Simulation summary

ωB97M-V//ωB97X-D3(BJ) predicts that the gas-phase dissociation GaF(NH2)⁻ → GaF + NH2⁻ (remark: not checked against measurements) has a dissociation energy (T = 0 K) of 2.57 eV.

ωB97M-V//ωB97X-D3(BJ) predicts that loss of OH from gas-phase TaCl(OH)⁺ to form TaCl⁺ (remark: not checked against measurements) has a dissociation energy (T = 0 K) of 5.83 eV.

ωB97M-V//ωB97X-D3(BJ) predicts that the gas-phase dissociation MoCp2(NH2)2⁻ → MoCp(NH2)2 + Cp⁻ (remark: not checked against measurements; a ground state's spin is unsure) has a dissociation energy (T = 0 K) of 1.06 eV.

ωB97M-V//ωB97X-D3(BJ) predicts that the gas-phase dissociation Co(CO)2(NO)(CNMe)⁺ → Co(CO)2(CNMe) + NO⁺ (CNMe: methyl isocyanide) (remark: not checked against measurements; spin-contaminated) has a dissociation energy (T = 0 K) of 4.29 eV.

ωB97M-V//ωB97X-D3(BJ) gives the gas-phase dissociation SiCl3(NEt2)⁺ → SiCl2(NEt2) + Cl⁺ (remark: not checked against measurements) a dissociation energy (T = 0 K) of 9.44 eV.

ωB97M-V//ωB97X-D3(BJ) gives gas-phase NH2 elimination from IrF3(NH2)⁻ yielding IrF3⁻ (remark: not checked against measurements; a ground state's spin is unsure) a dissociation energy (T = 0 K) of 3.55 eV.

ωB97M-V//ωB97X-D3(BJ) gives the gas-phase dissociation Mo(NtBu)F2⁺ → Mo(NtBu)F + F⁺ (remark: not checked against measurements) a dissociation energy (T = 0 K) of 14.87 eV.

ωB97M-V//ωB97X-D3(BJ) predicts that the gas-phase dissociation SiMe(OH)2⁺ → Si(OH)2 + CH3⁺ (remark: not checked against measurements) has a dissociation energy (T = 0 K) of 5.13 eV.

ωB97M-V//ωB97X-D3(BJ) gives the gas-phase dissociation SiF2(NEtMe)⁻ → SiF(NEtMe) + F⁻ (remark: not checked against measurements) a dissociation energy (T = 0 K) of 2.88 eV.

ωB97M-V//ωB97X-D3(BJ) gives the dissociation of GaCl2(AsH3)⁻ into GaCl(AsH3) and Cl⁻ in the gas phase (remark: not checked against measurements) a dissociation energy (T = 0 K) of 1.56 eV.

ωB97M-V//ωB97X-D3(BJ) gives the gas-phase reaction TaO2F⁻ → TaO2⁻ + F (remark: not checked against measurements) a dissociation energy (T = 0 K) of 6.44 eV.

ωB97M-V//ωB97X-D3(BJ) gives the gas-phase dissociation NMe3⁺ → NMe2 + CH3⁺ (parent molecule: trimethylamine) (remark: not checked against measurements) a dissociation energy (T = 0 K) of 5.29 eV.

ωB97M-V//ωB97X-D3(BJ) predicts that the gas-phase dissociation NiBr⁺ → Ni + Br⁺ (remark: not checked against measurements; includes a large, rough spin-orbit shift; a ground state's spin is unsure) has a dissociation energy (T = 0 K) of 6.15 eV.

ωB97M-V//ωB97X-D3(BJ) gives the cleavage of an isolated Rh(NH3)⁻ ion into Rh⁻ and neutral NH3 (remark: not checked against measurements; unsure, as CCSD(T) disagrees; an atom's spin-orbit lowering may be too small; more diffuse functions might bind the anion more; the ion is at best metastable; a dipole-bound anion wouldn't show in this basis) a dissociation energy (T = 0 K) of 0.03 eV.

ωB97M-V//ωB97X-D3(BJ) predicts that bond scission of ZrBr⁺ in vacuum leading to separated Zr⁺ and Br (remark: not checked against measurements; includes a large, rough spin-orbit shift; an atom's spin-orbit lowering may be too small) has a dissociation energy (T = 0 K) of 3.97 eV.

ωB97M-V//ωB97X-D3(BJ) gives the gas-phase reaction ZrCl2⁻ → ZrCl⁻ + Cl (remark: not checked against measurements) a dissociation energy (T = 0 K) of 5.78 eV.